Formula, Case, Functional, Remark, Result
interstitial H near the interface of amorphous HfO2 on amorphous In3GaZn2O8, "3.6 Å into the amorphous In3GaZn2O8 from interface 2, bonded to 1 O at charge +1, bonded to 1 Ga + 1 In at charge -1, Fermi level at the VBM of amorphous In3GaZn2O8, against H2 molecules", HISS, one site in one model; its depth differs with its charge; not checked against measurements, formation energy of the -1 charge state 4.47 eV
N on O's site in amorphous InGaZnO4, "at an O site originally bonded to Zn at 1.97 Å, In at 2.06 Å, In at 2.20 Å, In at 2.21 Å, Fermi level at the conduction band minimum, against ½N2 and ½O2", HISS, "a learned potential made the glass; not checked against measurements, and a related check on crystals missed; a single hole may be bound too weakly; one site in one model", energy required to form the defect in charge state 0 5.04 eV
surface fragment Al(Me-amd)(CH3) on the Al/Ni-terminated (110) face of NiAl, "Me-amd: N,N'-dimethylacetamidinate", r2SCAN+rVV10//rev-vdW-DF2, the same calculation in rev-vdW-DF2 missed its lab check, "formation energy ΔEf with respect to solid aluminum and gaseous CH4, NH3 and H2 2.96 eV"
CFO/Co(0001), -, RPBE//rev-vdW-DF2, the same calculation in rev-vdW-DF2 missed its lab check, "formation energy referenced to gas-phase H2O, CH4, HF and H2 2.55 eV"
O interstitial in amorphous In-Ga-Zn-O (In:Ga:Zn = 3:1:2), "at a site where it rests at charge 0 as a peroxide ion, with O bonded to Zn at 2.02 Å, and O bonded to Zn at 1.93 Å, Ga at 1.98 Å, In at 2.39 Å, Fermi level at the conduction band minimum, against ½O2", r2SCAN, "a learned potential made the glass; not checked against measurements, and a related check on crystals missed; a single hole may be bound too weakly; one site in one model", energy required to form the defect in charge state -1 0.40 eV
an O vacancy holding one H in amorphous In-Ga oxide (In:Ga = 1:2), "mean over sites, Fermi level at the conduction band minimum, against ½O2 and ½H2", DD-PBE0, a learned potential made the glass; not checked against measurements, energy required to form the defect in charge state +1 3.90 eV
oxygen vacancy near the a-Al2O3/a-In3GaZn2O8 interface, "z = 2.8 Å into a-In3GaZn2O8 (z = 0 at interface 2), bonding neighbors: 1 Ga, 1 In, 1 Zn, EF = 0 at the a-In3GaZn2O8 VBM, O2 molecules as chemical potential reference", r2SCAN, one site in one model; includes a wider rearrangement of the stack; not converged with the cell's size; a lower structure may be missing; not checked against measurements, formation energy of the +2 charge state 0.09 eV
oxygen adatom on PF3-precovered iridium (111) (2.9 × 10¹⁴ PF3 per cm²), lateral cell area: 1.03 nm², optB88-vdW//rev-vdW-DF2, the same calculation in rev-vdW-DF2 missed its lab check on clean surfaces, formation energy relative to H2O(g) and H2(g) 0.47 eV; adsorption energy difference from the bare surface (positive if weaker) 0.07 eV
"F-doped amorphous In-Ga-O (one F_O, In:Ga = 3:1)", "parent site O, CN = 4: Ga 1.93 Å, In 2.14 Å, In 2.16 Å, In 2.27 Å, Fermi level: CBM, references: ½F2, ½O2", HSE06 (relaxed in HSE06), a learned potential made the glass; not checked against measurements; one site in one model, energy required to form the defect in charge state +1 -0.79 eV
CHCCHCHCC/Mo(110), -, r2SCAN+rVV10//rev-vdW-DF2, the same calculation in rev-vdW-DF2 missed its lab check, formation energy relative to CH4(g) and H2(g) 4.81 eV
"CHNH2/TiSi2(021) adsorption system (C49 phase, Si outermost layer, axes ordered a < c < b)", -, r2SCAN+rVV10//rev-vdW-DF2, the same calculation in rev-vdW-DF2 missed its lab check, "formation energy referenced to gas-phase CH4, NH3 and H2 1.00 eV"
N_O in amorphous In-Ga-Zn-O (In:Ga:Zn = 1:4:1), "O site with nearest neighbors before doping at 1.96 and 1.98 Å (Zn), 2.02 Å (Ga) and 2.17 Å (In), EC − EF = 0, energies referred to ½N2 and ½O2", HSE06, "a learned potential made the glass; not checked against measurements, and a related check on crystals missed; one site in one model", energy required to form the defect in charge state -1 3.54 eV